According to HISS, N on Al's site in wurtzite AlN in P63mc (net spin 2 μB at charge -2 and 1 μB at charge -3, in a metastable form at charge -3) (remark: such values missed their lab check) has a PL FWHM (0 K, hole capture, initial charge -3) of 0.66 eV.